Relaxed structures from a DFT study of these cases:
- bulk polar (Pca21) HfO2; stress-free
- bulk bcc W; stress-free
- a shorted capacitor of polar (Pca21) HfO2 (001) between W(110) electrodes; 8 cation planes thick, bcc W strained to fit the film, abrupt single-domain model

They can include metastable forms, forms that only their symmetry keeps from distorting, and reference structures, such as a clean host or a free molecule. Many lattices were held, and may come from another functional. Learned potentials proposed many of the starting structures, and made any amorphous part.

A periodic stack of film and electrode (48 Hf, 3 N, 96 O and 55 W atoms), relaxed in r2SCAN+rVV10 with its third lattice vector free:
202
Lattice="5.2214 0 0 0 15.0354 0 -1.8037 2.1728 31.8454" pbc="T T T"
Hf 5.057 4.976 0.049
O 0.764 1.585 0.56
O 3.343 5.949 0.641
O 3.338 10.969 0.651
O 0.747 11.579 0.72
O 3.416 0.947 0.769
O 0.803 6.564 0.778
O 1.406 3.933 1.086
O 3.964 8.533 1.119
O 1.362 9.022 1.139
O 4.002 3.563 1.185
O 3.963 13.535 1.156
O 1.357 14.043 1.155
Hf 0.162 2.541 2.421
Hf 2.745 4.944 2.441
Hf 2.761 9.959 2.424
Hf 0.158 12.609 2.449
Hf 0.155 7.628 2.455
Hf 2.777 14.911 2.475
O 1.912 1.597 3.125
O 4.502 5.911 3.128
O 4.519 10.914 3.145
O 4.531 0.883 3.174
O 1.894 6.617 3.188
O 1.915 11.641 3.162
O 3.805 3.561 3.683
O 1.188 3.942 3.651
O 3.812 8.575 3.681
O 1.212 8.981 3.689
O 3.834 13.566 3.709
O 1.218 13.981 3.702
Hf -0.191 4.92 4.948
Hf 2.428 2.589 4.953
Hf 2.424 7.607 4.971
Hf -0.191 9.933 4.965
Hf 2.424 12.609 4.98
Hf -0.178 14.939 4.985
O 3.279 0.885 5.645
O 0.668 6.624 5.65
O 0.664 11.642 5.647
O 0.678 1.616 5.652
O 3.289 5.897 5.652
O 3.28 10.902 5.653
O 3.981 3.547 6.214
O 1.372 3.966 6.203
O 3.979 8.557 6.216
O 1.364 8.975 6.217
O 3.975 13.573 6.226
O 1.368 13.986 6.221
Hf 0.166 2.598 7.481
Hf 2.776 4.917 7.482
Hf 0.158 7.595 7.482
Hf 2.77 9.923 7.484
Hf 0.156 12.61 7.483
Hf 2.767 14.95 7.485
O 4.532 0.884 8.146
O 1.922 11.645 8.141
O 1.914 1.624 8.174
O 4.526 5.886 8.171
O 1.92 6.627 8.155
O 4.529 10.895 8.152
O 1.222 3.967 8.748
O 3.83 8.551 8.737
O 1.219 8.968 8.735
O 3.829 13.576 8.734
O 1.218 13.987 8.725
O 3.833 3.545 8.751
Hf 2.42 2.609 10.016
Hf -0.189 4.913 10.017
Hf 2.425 7.597 10
Hf -0.19 9.919 9.994
Hf 2.427 12.61 9.982
Hf -0.181 14.949 9.985
O 3.274 0.879 10.641
O 3.264 10.887 10.639
O 0.653 11.652 10.632
O 0.668 1.62 10.701
O 3.273 5.88 10.683
O 0.662 6.636 10.662
O 1.36 8.976 11.25
O 3.974 13.58 11.247
O 1.36 13.985 11.221
O 3.974 3.541 11.292
O 1.362 3.975 11.288
O 3.969 8.548 11.256
Hf 0.18 2.6 12.549
Hf 2.79 4.936 12.548
Hf 0.17 7.602 12.511
Hf 2.774 9.935 12.5
Hf 0.16 12.597 12.478
Hf 2.745 14.96 12.465
O -0.67 10.866 13.095
O 1.941 11.677 13.105
O 1.959 1.658 13.172
O -0.652 5.868 13.174
O 1.947 6.674 13.157
O -0.72 15.916 13.183
O 1.2 14.008 13.718
O 3.878 3.536 13.84
O 1.255 4.004 13.827
O 3.854 8.551 13.783
O 1.234 8.994 13.773
O 3.788 13.576 13.768
Hf 2.419 7.671 15.028
Hf -0.207 9.948 15.007
Hf 2.368 12.617 15.011
Hf -0.25 14.867 14.965
Hf 2.411 2.652 15.07
Hf -0.203 4.931 15.075
O 0.75 1.528 15.512
O 3.221 10.89 15.537
O 0.555 11.746 15.483
O 3.231 5.881 15.569
O 0.672 6.669 15.672
O 3.479 1.093 15.972
O 1.256 14.052 16.218
O 3.93 8.645 16.338
O 1.299 9.048 16.311
O 3.852 13.608 16.345
O 3.834 3.652 16.42
O 1.225 3.846 16.383
Hf -0.151 2.196 17.264
Hf 2.6 5.054 17.508
Hf 0.149 7.66 17.532
Hf 2.772 10.042 17.524
Hf 0.13 12.609 17.452
Hf 2.58 14.833 17.634
O 2.051 11.912 17.774
O 3.461 6.806 17.966
O -0.514 10.763 17.958
O 0.83 5.836 18.107
O 1.606 1.552 18.253
O -0.941 15.695 18.389
N 1.716 8.599 18.901
N 0.972 13.976 18.902
N -0.44 3.321 19.018
W 2.085 12.514 19.935
W 3.147 7.128 19.986
W -0.787 13.958 20.037
W -0.433 11.097 20.104
W 1.264 3.025 20.17
W 0.718 5.722 20.157
W 4.026 1.677 20.261
W 3.595 4.363 20.258
W 0.205 8.423 20.333
W 1.608 15.403 20.264
W 2.541 9.828 20.379
W 3.494 11.94 22.337
W 0.643 13.256 22.295
W 3.019 14.616 22.342
W 2.579 2.368 22.431
W -0.257 3.724 22.428
W 2.097 5.098 22.404
W -0.769 6.427 22.41
W 1.599 7.772 22.431
W -1.263 9.153 22.442
W 1.096 10.566 22.395
W 0.177 16.012 22.352
W 1.135 3.017 24.618
W 3.512 4.39 24.647
W 0.669 5.753 24.619
W 3.042 7.12 24.63
W 0.185 8.498 24.64
W 2.54 9.87 24.616
W -0.303 11.24 24.584
W 2.077 12.594 24.577
W -0.757 13.959 24.559
W 1.614 15.313 24.573
W -1.231 16.688 24.592
W 2.54 2.338 26.825
W -0.295 3.715 26.84
W -0.774 6.42 26.832
W 1.593 7.796 26.834
W 1.124 10.555 26.845
W 3.486 11.915 26.834
W 0.636 13.261 26.781
W 3.041 14.633 26.769
W 0.188 15.991 26.787
W 2.072 5.042 26.873
W -1.241 9.212 26.866
W 0.273 8.447 28.912
W 2.044 12.673 28.946
W 1.569 15.222 28.885
W -1.186 16.721 28.883
W 3.08 7.138 28.967
W 1.136 2.927 29.098
W 3.418 4.236 29.108
W 0.608 5.616 29.068
W 2.543 9.765 29.123
W -0.309 11.339 29.064
W -0.855 13.945 29.064
O -0.482 7.078 30.323
O 1.498 11.291 30.442
O 2.309 5.837 30.453
O -1.134 15.52 30.591
O 1.44 16.395 30.619
O -1.243 10.47 30.685
Hf 3.196 17.093 31.738
Hf 0.722 4.679 31.833
Hf 0.592 9.779 31.759
Hf 3.213 12.15 31.782
Hf 0.576 14.805 31.775

A periodic stack of film and electrode (48 Hf, 3 N, 96 O and 55 W atoms), relaxed in r2SCAN+rVV10 with its third lattice vector free:
202
Lattice="5.2214 0 0 0 15.0354 0 1.3112 2.4409 31.894" pbc="T T T"
Hf 2.414 2.473 0.208
O 3.377 10.961 0.577
O 0.73 1.517 0.742
O 0.839 6.618 0.663
O 0.782 11.593 0.698
O 3.41 0.89 0.812
O 3.337 5.982 0.79
O 4.038 8.549 1.02
O 3.988 3.589 1.116
O 1.333 3.995 1.112
O 1.442 9.003 1.091
O 3.97 13.494 1.195
O 1.393 13.999 1.184
Hf 0.186 7.617 2.399
Hf 2.785 9.964 2.374
Hf 0.119 2.574 2.466
Hf 2.745 4.947 2.478
Hf 0.193 12.601 2.471
Hf 2.787 14.907 2.525
O 1.921 1.625 3.124
O 4.527 5.919 3.139
O 4.547 10.903 3.107
O 4.524 0.888 3.224
O 1.883 6.615 3.177
O 1.947 11.633 3.158
O 3.82 8.571 3.62
O 1.221 8.98 3.649
O 3.805 3.561 3.679
O 1.189 3.941 3.681
O 3.859 13.551 3.736
O 1.234 13.982 3.73
Hf 2.437 7.62 4.945
Hf 5.05 9.93 4.937
Hf 2.432 2.582 4.971
Hf 5.044 4.94 4.96
Hf 2.438 12.604 5.001
Hf 5.045 14.931 5.017
O 3.286 5.9 5.627
O 0.687 6.636 5.645
O 3.3 10.896 5.637
O 0.674 11.639 5.643
O 3.28 0.87 5.664
O 0.684 1.614 5.654
O 3.991 3.548 6.203
O 1.379 3.964 6.205
O 3.994 8.558 6.184
O 1.38 8.985 6.193
O 3.979 13.56 6.254
O 1.374 13.98 6.251
Hf 5.39 2.592 7.484
Hf 2.78 4.921 7.471
Hf 5.395 7.606 7.47
Hf 2.784 9.931 7.474
Hf 5.397 12.612 7.509
Hf 2.782 14.938 7.515
O 4.543 5.887 8.134
O 1.932 6.638 8.137
O 4.544 10.895 8.148
O 4.547 0.87 8.158
O 1.931 1.625 8.153
O 1.94 11.648 8.153
O 3.84 3.545 8.727
O 1.233 3.966 8.727
O 3.845 8.556 8.719
O 1.234 8.98 8.72
O 3.852 13.564 8.765
O 1.239 13.987 8.769
Hf 2.434 2.587 9.998
Hf 5.044 4.914 9.985
Hf 2.436 7.605 9.982
Hf 5.05 9.934 9.993
Hf 2.437 12.62 10.025
Hf 5.045 14.936 10.025
O 0.664 1.635 10.643
O 3.28 5.881 10.643
O 0.668 6.643 10.632
O 3.28 10.888 10.647
O 3.274 0.858 10.656
O 0.669 11.658 10.661
O 3.983 3.54 11.246
O 1.366 3.969 11.246
O 3.98 8.555 11.241
O 1.376 8.98 11.238
O 3.981 13.558 11.284
O 1.37 13.995 11.297
Hf 5.397 2.582 12.508
Hf 2.787 4.906 12.495
Hf 5.393 7.6 12.482
Hf 2.787 9.935 12.503
Hf 5.412 12.618 12.54
Hf 2.802 14.947 12.54
O 1.972 1.669 13.107
O 4.551 5.873 13.133
O 1.936 6.641 13.123
O 4.583 10.856 13.116
O 1.974 11.682 13.144
O 4.593 15.86 13.122
O 1.25 8.974 13.748
O 3.852 3.529 13.764
O 1.24 3.984 13.769
O 3.859 8.534 13.771
O 3.887 13.544 13.809
O 1.278 14.012 13.845
Hf 2.398 2.63 15.006
Hf 5.018 4.926 15.005
Hf 2.419 7.55 14.985
Hf 5.044 9.896 14.979
Hf 2.443 12.634 15.05
Hf 5.047 14.948 15.048
O 5.858 1.679 15.516
O 3.235 15.89 15.507
O 3.22 5.816 15.59
O 5.848 6.642 15.634
O 3.293 10.867 15.561
O 0.659 11.671 15.558
O 3.943 3.509 16.311
O 1.277 4.03 16.333
O 3.92 8.578 16.334
O 1.356 8.883 16.269
O 3.925 13.633 16.339
O 1.325 13.939 16.476
Hf 5.401 2.609 17.497
Hf 5.347 7.653 17.515
Hf 2.712 9.918 17.479
Hf 5.266 12.49 17.468
Hf 2.78 15.104 17.454
Hf 2.82 4.766 17.554
O 2.116 1.954 17.788
O 4.74 15.757 17.819
O 0.818 10.666 17.922
O 4.14 6.166 18.003
O 3.366 11.771 17.956
O 1.508 6.26 18.366
W 2.141 2.186 19.897
W 5.985 10.316 19.927
W 4.895 15.738 19.897
W 3.222 11.759 19.973
W 4.453 3.515 20.087
W 1.56 4.878 20.074
W 4.078 6.25 20.059
W 1.36 7.628 20.065
W 3.68 8.98 20.095
W 5.51 13.106 20.238
W 2.61 14.44 20.218
W 5.941 2.805 22.223
W 2.184 9.679 22.246
W 3.089 4.191 22.258
W 5.489 5.574 22.266
W 2.641 6.925 22.275
W 5.039 8.306 22.26
W 4.556 11.02 22.282
W 1.698 12.357 22.297
W 4.058 13.772 22.3
W 1.204 15.18 22.283
W 3.573 16.51 22.252
W 2.147 2.16 24.469
W 4.522 3.513 24.465
W 1.673 4.865 24.471
W 4.071 6.247 24.494
W 1.238 7.617 24.475
W 3.606 8.984 24.475
W 5.979 10.34 24.497
W 3.128 11.705 24.483
W 5.487 13.074 24.498
W 2.62 14.451 24.488
W 4.983 15.823 24.475
W 5.932 2.813 26.698
W 3.106 4.182 26.711
W 5.481 5.546 26.714
W 2.638 6.921 26.674
W 5.023 8.307 26.692
W 2.187 9.68 26.718
W 4.529 11.02 26.725
W 1.678 12.394 26.729
W 4.032 13.726 26.693
W 1.2 15.118 26.692
W 3.565 16.472 26.696
W 3.729 8.874 28.84
W 4.861 15.63 28.836
W 2.065 17.131 28.842
W 1.692 4.83 28.901
W 4.065 6.184 28.908
W 1.257 7.64 28.888
W 5.436 13.111 28.853
W 4.491 3.34 28.99
W 6.06 10.351 28.973
W 3.112 11.771 28.967
W 2.486 14.42 28.992
N 6.225 3.385 30.085
N 3.393 4.729 30.129
O 5.792 6.192 30.249
N 5.348 8.913 30.246
O 2.845 7.571 30.264
O 4.848 11.678 30.321
O 2.145 10.934 30.611
O 2.107 15.882 30.58
O 4.642 16.588 30.637
Hf 3.837 10.022 31.698
Hf 6.417 12.432 31.795
Hf 3.736 15.087 31.808
Hf 6.292 7.539 31.856
Hf 6.333 17.3 31.859
